* Hg₉Te₈ in P3m1, #156: r2SCAN magnetic moment 0.0 μB per atom
* SnNaCsO₃ in Cmcm, #63: r²SCAN+rVV10 shear modulus 20 GPa, Young's modulus 55 GPa
* MoNaRbO₄ in Pna2₁, #33: r²SCANh magnetic moment 0.0 μB per atom
* double perovskite AgCs₂AsCl₆: r²SCAN+rVV10 formation energy -1.5 eV per atom
* Al₃SmGe in I4mm, #107: r2SCAN formation energy -0.3 eV per atom
* Zn₇Mg₃Te₁₀ in P4̄m2, #115: HSE06 calculated least direct gap 2.41 eV
* Ir₂CoFe in Pmma, #51, double counting: fixed, kelvin: 600: PBEsol+DMFT at 600 K with a fixed double counting, paramagnetic paramagnet's gap by DMFT 0.0 eV, mass enhancement by DMFT 2.6, electronic heat capacity coefficient γ by DMFT, per formula unit 35.9 mJ/(mol K²), paramagnet's largest lasting local moment along one axis by DMFT 1.9 μB, largest instantaneous local moment along one axis by DMFT 2.45 μB
* CsAlTi2O6 in I41/a: r²SCAN+rVV10 calculated band gap 4.7 eV
* IrNiBa₂O₆ in Fm3̄m, #225: PBE magnetic moment 0.5 μB per atom
* Tl4CuO2I2 in Ibam: r²SCAN+rVV10 largest atomic moment 0.56 μB, magnetisation 0.00 T, lead of parallel spins over the best other order -18 meV per magnetic atom
* SnTi₅ in Cmmm, #65: r2SCAN largest atomic moment 1.57 μB, magnetisation 0.46 T, size of the spin polarisation at Fermi level 37 %, lead of parallel spins over the best other order 9 meV per magnetic atom
* ThCe in P4/nmm, #129: r2SCAN shear modulus 31.6 GPa, Young's modulus 61 GPa
* La2ZnSb4 in P-4m2: PBE density 6.80 g/cm³, energy above competing phases -44 meV/atom, cohesive energy 3.71 eV/atom, states at Fermi level 0.39 per eV per atom
* PbGeBr₆ in R3̄, #148: HSE06 calculated band gap 1.8 eV
* Li4IrO4 in Cm: r2SCAN volume 10 Å³ per atom
* MnAgLiTe₂ in P4̄2m, #111: r2SCAN largest atomic moment 4.27 μB, magnetisation 0.00 T, lead of parallel spins over the best other order -107.1 meV per magnetic atom